Within CCSD(T)//ωB97X-D3(BJ), dissociative electron attachment to gas-phase SiHFBr yielding Br⁻ and SiHF (remark: not checked against measurements) is found to have a 0 K thermochemical limit for the reaction of -0.67 eV.
initially bare Si0.5Ge0.5(100), with buckled dimers (p(2×2)), after adsorbing 8.2 Br per nm² (lateral cell area of 1.23 nm²) was studied in r²SCAN+rVV10 (remark: a rebuilt layer, which a real surface needn't reach; one random arrangement of the alloy), where its number of back bonds broken in the simulation cell equals 6.
Heusler Ni₂NbAl was studied in LAK (remark: not checked against measurements; the lattice has imaginary phonons at 295 K in one or more functionals), where its ballistic conductance per unit area across the (001) plane equals 0.565 ×10¹⁵ S/m², its ballistic conductance per unit area across the (110) plane equals 0.594 ×10¹⁵ S/m², its ballistic conductance per unit area across the (111) plane equals 0.620 ×10¹⁵ S/m² and its average Sharvin conductance per unit area over all plane orientations equals 0.597 ×10¹⁵ S/m².
An O atom (bonded to 1 In, 1 Ga and 1 Zn; 2.71 Å from the defect) at an O vacancy (charge 0; the missing O was bonded to 1 In, 1 Ga and 1 Zn; nearest metals Zn at 1.6 Å, Ga at 1.8 Å, In at 2.5 Å, Zn at 2.6 Å and In at 3.1 Å) in low-density a-InGaZnO₄ model with ρ = 5.24 g·cm⁻³ was studied in r²SCAN (remark: not checked against measurements; a learned potential made the glass; with the core hole its sign may differ), where its O 1s binding energy shift in the initial-state approximation, relative to the O mean in the pristine film equals -0.06 eV and its defect-induced initial-state shift in the O 1s binding energy of the same atom equals -0.03 eV.
Ni vacancy in Ni2Al3 (space group P-3m1) was studied in PBEsol + dilute-defect thermodynamics (remark: the same calculation in r2SCAN missed its lab check on diffusion in compounds), where its effective formation energy at 300 °C in the stoichiometric crystal equals 0.71 eV, its effective formation energy at 300 °C with 0.2 at.% excess Al equals 0.39 eV and its effective formation energy at 300 °C with 0.2 at.% excess Ni equals 1.24 eV.
SiFCH₃(ads) on Si-terminated TiSi₂(111), C54 phase was studied in optB88-vdW//rev-vdW-DF2 (remark: the same calculation in rev-vdW-DF2 missed its lab check), where its formation energy (gas-phase reference states: CH₄, SiH₄, HF, H₂) equals -1.40 eV.
[InCl₆]3− in water (octahedral, S = 0) was studied in ωB97M-V/SMD//B3LYP-D4 with 12 explicit outer waters, where its Σq_IAO(outer H2O) equals -0.58 e.
The mean line of the regular Si atoms inside the amorphous Si3N4 in a stack of Si₃N₄/Al₀.₂₅Ga₀.₇₅N (polar faces) was studied in PBEsol ΔSCF on HSE06 geometries (remark: one small model of the interface), where its E_VBM(Al₀.₂₅Ga₀.₇₅N) − E_CL(Si 2p), calibrated to one measured line equals 100.45 eV.
aqueous Si(OH)3-C(SiH3)3 (before any attack on the bond shown by the dash) was studied in ωB97M-V/SMD//B3LYP-D4, where its Wiberg bond index of the Si–C bond to the leaving group equals 0.73, its charge of the central Si in Knizia's intrinsic atomic orbital scheme equals 1.84 e, its leaving C atom charge (IAO) equals -1.47 e, its HOMO energy equals -10.714 eV and its lowest virtual orbital energy ε_L (possibly a diffuse state) equals 0.751 eV.
An In atom (neighbours O at 2.05, 2.09, 2.17, 2.17 and 2.28 Å; nearest metal In at 2.92 Å; 2.22 Å from the defect) at an O vacancy (charge +1; the missing O was bonded to 3 In; nearest metals In at 2.0 Å, In at 2.2 Å, In at 2.8 Å, Ga at 3.3 Å and Ga at 3.9 Å) in amorphous In-Ga-Zn oxide (In:Ga:Zn = 1:2:1) was studied in LAK on r²SCAN geometries (remark: not checked against measurements; a learned potential made the glass; the isotropic part lacks core polarization; this form is never the stable one in HSE06), where its Fermi contact term for ¹¹⁵In equals 988 MHz, its principal ¹¹⁵In hyperfine coupling constant of least magnitude equals 933 MHz, its principal ¹¹⁵In hyperfine coupling constant of intermediate magnitude equals 936 MHz and its ¹¹⁵In A-tensor principal value (largest by absolute value) equals 1094 MHz.
An O atom (neighbours Zn at 1.91 Å (which has 3 O), Zn at 1.93 Å (3 O), Zn at 2.01 Å (3 O), Zn at 2.03 Å (4 O); 2.99 Å from the defect) at an O vacancy (charge +1; the missing O was bonded to 5 Zn; nearest metals Zn at 2.2 Å, Zn at 2.2 Å, Zn at 2.3 Å, Zn at 2.4 Å and Zn at 2.7 Å) in amorphous Ga-Zn-O with Ga:Zn = 1:5 was studied in r²SCAN (remark: not checked against measurements; a learned potential made the glass; it may ionize in a larger cell; this form is never the stable one in HSE06), where its isotropic component of the ¹⁷O hyperfine tensor equals -83.0 MHz, its principal ¹⁷O HFCC (smallest in magnitude) equals -75.0 MHz, its principal ¹⁷O HFCC (middle in magnitude) equals -75.0 MHz and its largest-magnitude principal value of the ¹⁷O hyperfine tensor equals -99.0 MHz.
Within optB88-vdW//rev-vdW-DF2, HCN adsorbed on NiAl(110) exposing both Al and Ni atoms (remark: the same calculation in rev-vdW-DF2 missed its lab check on binding energies) is found to have a ΔG of adsorption at 200 °C and a pressure of 10 Pa, harmonic adsorbate model of 0.07 eV, a ΔG of adsorption at 300 °C and a pressure of 10 Pa, harmonic adsorbate model of 0.32 eV and a ΔG of adsorption at 400 °C and a pressure of 10 Pa, harmonic adsorbate model of 0.57 eV.
An O atom (bonded to 2 In and 1 Ga; 1.78 Å from the defect) at interstitial H (charge -1; as a hydroxyl; nearest metals Zn at 2.5 Å, Ga at 2.8 Å, In at 2.8 Å, In at 3.0 Å and In at 3.0 Å) in amorphous 2:1:1 indium-gallium-zinc oxide was studied in r²SCAN (remark: not checked against measurements; a learned potential made the glass; it may ionize in a larger cell; metals trap two of the electrons, and in HSE06 such forms are almost never as stable as charge +1; without the cell's charged background, about 0.2 eV higher per unit of positive charge; with the core hole its sign may differ), where its O 1s binding energy shift in the initial-state approximation, relative to the O mean in the pristine film equals 0.01 eV and its defect-induced initial-state shift in the O 1s binding energy of the same atom equals 0.23 eV.
An N atom (in H4HfN2; bonded to 2 H and Hf; accepting an H bond from N; one of 2 alike) of the adsorbed product of the step N-H* + N-Hf(NH2)3* → (N)2Hf(NH2)2* + NH3 (earlier: HfCl4 binds at N-H and loses Cl as HCl, then NH3 replaces the grafted group's Cl with NH2, releasing HCl (three times)) on AlN(101̄0) slab with each top Al terminated by a single NH₂ and each top N by a single H (coverage 1.08 × 10¹⁴ cm⁻²) was studied in HSE06 ΔSCF on r²SCAN+rVV10 geometries (remark: its lab check passed, but had no case like this; the product may have lower forms), where its N 1s BE (vs. E_vac of the adsorbate-free surface, one-point calibration to experiment) equals 402.23 eV and its ΔBE(N 1s) vs. the substrate peak equals 1.29 eV.
Within detailed balance with unit sticking on rev-vdW-DF2, SiHCl3 adsorbed on Ru(0001) (remark: this method missed its lab check on binding energies; some starts fell apart, so it may be short-lived) is found to have a common logarithm of the desorption rate coefficient k_des in s⁻¹ at 200 °C of 10.8, a common logarithm of the desorption rate coefficient k_des in s⁻¹ at 300 °C of 11.6 and a common logarithm of the desorption rate coefficient k_des in s⁻¹ at 400 °C of 12.2.
ZrO₂:Ge (Pca2₁, Ge on 3.12% of cation sites) (cell and ions relaxed to zero stress, single Zr₃₁GeO₆₄ SQS cell, single-domain state, 1 along the long axis, 3 along P measured from the fluorite phase) was studied in DFT-LDA (remark: not checked against measurements), where its piezoelectric constant e33 equals -1.83 C m⁻², its piezoelectric constant e31 equals -1.43 C m⁻², its piezoelectric constant e32 equals -1.82 C m⁻², its piezoelectric constant e15 equals -0.21 C m⁻² and its piezoelectric constant e24 equals 0.86 C m⁻².
Within transition-state theory on optB88-vdW//r²SCAN+rVV10, tris(acetylacetonato)ruthenium adsorbed on a full inhibitor layer of acetic acid (bound by AcOH + NH2* → C2H3O2* + NH3; 4.3 per nm²), less one molecule per cell, on amorphous Si3N4 with 4.3 NH2 and 4.3 NH per nm² (1.16 nm² cell) (remark: not checked against measurements; one patch of a glass that a learned potential made; the slab has a lower form; with estimated vibrations) is found to have an Arrhenius activation energy of molecular desorption at 250 °C of 1.44 eV, a base-10 logarithm of the rate constant for desorption of the intact molecule in s⁻¹ at 150 °C of 2.1, a base-10 logarithm of the rate constant for desorption of the intact molecule in s⁻¹ at 250 °C of 5.4 and a base-10 logarithm of the rate constant for desorption of the intact molecule in s⁻¹ at 350 °C of 7.6.
Within r²SCAN, Mg/Zr co-substituted wurtzite GaN with cation-site fractions of 8.33% Mg and 8.33% Zr ((0001) film, -2% biaxial strain, one Ga₄₀Mg₄Zr₄N₄₈ SQS, single-domain) (remark: not checked against measurements) is found to have an elastic stiffness constant C11 of 345 GPa, an elastic stiffness constant C12 of 157 GPa, an elastic stiffness constant C13 of 112 GPa, an elastic stiffness constant C33 of 358 GPa and an elastic stiffness constant C44 of 78 GPa.
Within PBEsol ΔSCF on r²SCAN+rVV10 geometries, a C atom (bonded to 2 H, C and Zn; one of 2 alike) of intact adsorbed ZnEt2 on pristine MgO (100) facet (coverage 0.71 × 10¹⁴ cm⁻²) (remark: its lab check passed, but had no case like this) is found to have a C 1s BE (vs. E_vac of the adsorbate-free surface, one-point calibration to experiment) of 288.21 eV.
The ligand transfer F* + AlCl(CH3)2 → Cl* + AlF(CH3)2, which hands Cl to a top Si atom (originally bonded to 3 O and 1 F) on amorphous SiO₂ with 4.1×10¹⁴ F atoms/cm² (lateral cell area of 1.45 nm²) was studied in ωB97M-V//r²SCAN+rVV10 with a CCSD(T) cluster correction (remark: not checked against measurements; one patch of a glass that a learned potential made), where its initial-state adsorption energy E_ads (negative values indicate binding) equals -0.78 eV and its reaction energy from the separated reactants to the separated products equals 0.36 eV.
Within r²SCAN, an O atom (bonded to 3 Hf at 2.00 to 2.12 Å; 3.4 Å into the monoclinic HfO2(001) from the electrode's outer plane) in a stack of monoclinic HfO₂(001) film with TaN(001) top and bottom electrodes (remark: one small model of the interface; the stack has a lower, rebuilt form) is found to have a ground-state net Bader charge on the oxygen atom of -1.34 e and an electron gain Δn at the core-hole site (bands within ~1 eV of E_F) of 0.00.
Within B2GP-PLYP-D3(BJ)//ωB97X-D3(BJ), the gas-phase dissociative ionization e⁻ + Al(SiMe3)Cl → Al(SiMe3) + Cl⁺ + 2 e⁻ (remark: not checked against measurements) is found to have a 0 K thermochemical limit for the reaction of 16.92 eV.
Within HSE06-D3(BJ)//r²SCAN+rVV10, the reaction O-[C4H12NSi]* + Ti(NMe2)4 → O-Ti(NMe2)3* + [C4H12NSi]NMe2* (Ti(NMe2)4 = tetrakis(dimethylamido)titanium) at a full inhibitor layer of bis(dimethylamino)dimethylsilane (bound by SiMe2(NMe2)2 + H* → SiC4H12N* + C2H7N; 2.0 per nm²) on amorphous TiO₂ with 4.1 OH per 100 Å² of surface (lateral cell area: 1.46 nm²) (remark: not checked against measurements; from a constrained structure, not a true saddle; one patch of a glass that a learned potential made; the true top may be higher) is found to have an E_TS relative to the separated reactants of 0.36 eV and an energy barrier with respect to the adsorbed state of 1.35 eV.
gaseous GeO (name: germanium monoxide) was studied in ωB97M-V//ωB97X-D3(BJ), where its vertical IE equals 11.07 eV.